Computed values

According to GLLB-SC, Hf1 O8 Si2 Zr1 (space group Amm2) (at 1.5 GPa) has a m<sub>e</sub>* of 0.44 m0.

At the PET-OMat-S (machine-learned potential) level, the tantalum nickel carbide Ta<sub>3</sub>NiC<sub>4</sub> (space group Immm) shows a bulk modulus B<sub>0</sub> of 295 GPa.